We ran r²SCAN on monoclinic barium bismuth oxide Ba3BiO6 (P21/c, #14) and found that its theoretical band gap with spin-orbit coupling is 0.00 eV.
We ran r²SCAN on orthorhombic La3SbO7 (Cmcm, #63) and found that its nearest neighbours (Sb–O) is 1.99 Å and its nearest neighbours (La–O) is 2.35 Å.
We ran r2SCAN+U on monoclinic calcium tantalum molybdenum oxide Ca2TaMoO6 (P21/c, #14) (600 K) and found that its frequency below which heat is carried (50%) is 69 cm-1 and its frequency below which heat is carried (90%) is 267 cm-1.
We ran r2SCAN with spin–orbit coupling on electrons in the conduction band of tetragonal hafnium zirconium palladium antimonide Hf2ZrPd4Sb4 (I-42m, #121) (remark: The undoped crystal's own electrons and holes change the coefficient by 10 μV/K or more up to 10¹⁹ per cm³ at 900 K, and the second set's often at heavier doping and lower temperature too. Those values hang on the gap, and on giving electrons and holes the same relaxation time. HSE06 gives these bands a gap of 0.93 eV) and found that its highest power factor over relaxation time (300 K) is 18 ×10¹⁰ W/(m K² s), its highest power factor over relaxation time (600 K) is 51 ×10¹⁰ W/(m K² s) and its highest power factor over relaxation time (900 K) is 81 ×10¹⁰ W/(m K² s).
When trigonal VCaTeO6 (P-31c, #163) is calculated with r²SCAN, the rms displacement at 298 K (Ca, c) is 0.079 Å, the rms displacement at 298 K (Ca, perpendicular to c) is 0.097 Å, the rms displacement at 298 K (V, c) is 0.090 Å, the rms displacement at 298 K (V, perpendicular to c) is 0.078 Å, the rms displacement at 298 K (Te, c) is 0.086 Å and the rms displacement at 298 K (Te, perpendicular to c) is 0.071 Å.
We ran r2SCAN+rVV10 on monoclinic C4H3KN2O4 (C2/c, #15) and found that its highest phonon frequency is 3158 cm-1, its mean phonon frequency is 853 cm-1, its Debye temperature of the mean phonon frequency is 1636 K, its widest phonon gap is 1248 cm-1, its zero point energy is 158.6 meV/atom and its isochoric specific heat at 298 K is 0.946 J/(g K).
When electrons in the conduction band of monoclinic Li5SbO5 (C2/m, #12) is calculated with HSE06 with spin–orbit coupling, the Seebeck coefficient at 900 K (doping 1e+18 per cm³) is -561 μV/K, the Seebeck coefficient at 900 K (doping 1e+19 per cm³) is -364 μV/K and the Seebeck coefficient at 900 K (doping 1e+20 per cm³) is -178 μV/K.
We ran r2SCAN+rVV10 and r2SCAN on tetragonal bismuth indium selenide BiIn2Se4 (P4/nnc, #126) and found that its mean longitudinal polar phonon is 20 meV.
We ran HSE on electrons in the conduction band of rhombohedral NdOF and found that its highest power factor over relaxation time (300 K) is 18 ×10¹⁰ W/(m K² s), its highest power factor over relaxation time (600 K) is 33 ×10¹⁰ W/(m K² s) and its highest power factor over relaxation time (900 K) is 44 ×10¹⁰ W/(m K² s).
When Sc3SbTe3 (I4132) is calculated with r2SCAN+rVV10, the theoretical band gap is 0.00 eV.
We ran r²SCAN on monoclinic BaN6 (P21/m, #11) and found that its strongest Raman line is 155 cm-1, its strongest Raman line percent of area is 17, its strongest Raman line efficiency is 250 ×10⁻⁹ per cm per sr, its total Raman efficiency is 1500 ×10⁻⁹ per cm per sr and its mean electronic permittivity is 2.93.
We ran HSE06 with spin–orbit coupling on p-type carriers in monoclinic lead titanium oxide PbTi3O7 (P21/m, #11) and found that its Seebeck coefficient at 900 K (doping 1e+18 per cm³) is 736 μV/K, its Seebeck coefficient at 900 K (doping 1e+19 per cm³) is 538 μV/K, its Seebeck coefficient at 900 K (doping 1e+20 per cm³) is 340 μV/K and its Seebeck coefficient at 900 K (doping 1e+21 per cm³) is 143 μV/K.
We ran r2SCAN+rVV10 and r2SCAN on InSbTe3 (R3m) (remark: signs depend on the cell's orientation) and found that its piezoelectric stress coefficient (e15) is 2.21 C/m², its piezoelectric stress coefficient (e22) is 2.31 C/m², its piezoelectric stress coefficient (e31) is 0.40 C/m² and its piezoelectric stress coefficient (e33) is 0.70 C/m².
When hexagonal cobalt manganese oxide Co3MnO8 (P63mc, #186) is calculated with r2SCAN+U, the rms displacement along one axis at 0 K (Co) is 0.033 Å, the rms displacement along one axis at 0 K (Mn) is 0.035 Å and the rms displacement along one axis at 0 K (O) is 0.049 Å.
We ran r2SCAN+U and HSE06 on Mn2Sn3O8 (C2/m) and found that its static permittivity is 9.8.
We ran HSE06 with spin–orbit coupling on electrons in the conduction band of orthorhombic Cu2SiSe2S (Cmc21, #36) and found that its Seebeck coefficient at 600 K (doping 1e+18 per cm³) is -632 μV/K, its Seebeck coefficient at 600 K (doping 1e+19 per cm³) is -435 μV/K, its Seebeck coefficient at 600 K (doping 1e+20 per cm³) is -244 μV/K and its Seebeck coefficient at 600 K (doping 1e+21 per cm³) is -88 μV/K.
We ran r²SCAN on orthorhombic indium vanadium oxide In3VO7 (Cmcm, #63) (remark: has imaginary modes) and found that its most imaginary phonon frequency is -273 cm-1 and its highest phonon frequency is 1025 cm-1.
When Ba2CrN3 (P-1) (at 300 K) is calculated with r²SCAN, the frequency below which heat is carried in 100 nm grains (50%) is 54 cm-1 and the frequency below which heat is carried in 100 nm grains (90%) is 212 cm-1.
When holes in Sn2P2Se6 (P21/c) is calculated with HSE06 with spin–orbit coupling, the Seebeck coefficient at 900 K (doping 1e+18 per cm³) is 711 μV/K, the Seebeck coefficient at 900 K (doping 1e+19 per cm³) is 513 μV/K, the Seebeck coefficient at 900 K (doping 1e+20 per cm³) is 317 μV/K and the Seebeck coefficient at 900 K (doping 1e+21 per cm³) is 134 μV/K.
When p-type carriers in tetragonal ordered InAs0.5P0.5 (I-42d, #122) is calculated with HSE06 with spin–orbit coupling, the Seebeck coefficient at 900 K (doping 1e+18 per cm³) is 622 μV/K, the Seebeck coefficient at 900 K (doping 1e+19 per cm³) is 452 μV/K, the Seebeck coefficient at 900 K (doping 1e+20 per cm³) is 264 μV/K and the Seebeck coefficient at 900 K (doping 1e+21 per cm³) is 114 μV/K.
We ran r²SCAN on triclinic Cu3Ag3P2S8 (P1, #1) and found that its volume is 19.2 Å³ per atom.
When Li4RhH4 (I4/m) is calculated with r²SCAN, the resistivity at 300 K is 16.0 μΩ cm.
We ran r²SCAN on MgPd2PtO6 (Cmmm) (at 600 K) and found that its frequency below which heat is carried in 100 nm grains (50%) is 102 cm-1 and its frequency below which heat is carried in 100 nm grains (90%) is 381 cm-1.
When hexagonal Ba3IrC3N3 (P63/m, #176) is calculated with r²SCAN, the vibrational free energy (50 K) is 74 meV/atom, the vibrational free energy (100 K) is 70 meV/atom, the vibrational free energy (200 K) is 53 meV/atom, the vibrational free energy (298 K) is 27 meV/atom, the vibrational free energy (600 K) is -85 meV/atom and the vibrational free energy (1000 K) is -288 meV/atom.
When orthorhombic ordered Ga0.5Al0.5N (Pmc21, #26) is calculated with r²SCAN, the highest mode slope is 4.4 cm-1/GPa, the highest mode Gruneisen parameter is 1.24, the least Gruneisen parameter of modes from 50 cm-1 is -0.28 and the bulk modulus is 204 GPa.
We ran HSE on rhombohedral indium telluride In7Te10 (R32, #155) and found that its undoped conductivity over relaxation time (900 K) is 0.00016 ×10¹⁸ per Ω m s.
We ran r2SCAN+U on monoclinic FePO4 (P21/c, #14) (300 K) and found that its lattice thermal conductivity (a) is 2.4 W/(m K), its lattice thermal conductivity (b) is 2.4 W/(m K) and its lattice thermal conductivity (c) is 2.8 W/(m K).
We ran r²SCAN on orthorhombic calcium lanthanum gallium oxide CaLaGaO4 (Pnma, #62) and found that its spontaneous polarisation is 0.0 μC/cm².
We ran r2SCAN+U on monoclinic iron titanium oxide Fe2TiO4 (C2/c, #15) and found that its mean phonon frequency (Fe) is 191 cm-1, its mean phonon frequency (Ti) is 287 cm-1 and its mean phonon frequency (O) is 424 cm-1.
We ran r²SCAN on La3BeAlS7 (P63) (at 600 K) and found that its median free path (heat carriers) is 28 nm, its median speed (heat carriers) is 2.6 km/s and its median lifetime (heat carriers) is 8.1 ps.
When Pb6S5 (C2/m) is calculated with r2SCAN with spin–orbit coupling (remark: The undoped crystal's own electrons and holes change the coefficient by 10 μV/K or more up to 10²⁰ per cm³ at 300 K, up to 10²⁰ at 600 K and up to 10²¹ at 900 K, and the second set's often at heavier doping and lower temperature too. Those values, of which some even have their sign reversed, hang on the overlap, and on giving electrons and holes the same relaxation time. r2SCAN can close a real gap. HSE06 gives these bands no gap), the undoped Seebeck coefficient (best conducting, 300 K) is 43 μV/K, the undoped Seebeck coefficient (best conducting, 600 K) is 79 μV/K, the undoped Seebeck coefficient (best conducting, 900 K) is 89 μV/K, the undoped Seebeck coefficient (second, 300 K) is -46 μV/K, the undoped Seebeck coefficient (second, 600 K) is -71 μV/K and the undoped Seebeck coefficient (second, 900 K) is -77 μV/K.
When triclinic Co(CH4N2S)2(SCN)2 (P-1, #2) is calculated with r2SCAN+rVV10 (remark: without LO-TO splitting), the top optical phonon is 3538 cm⁻¹.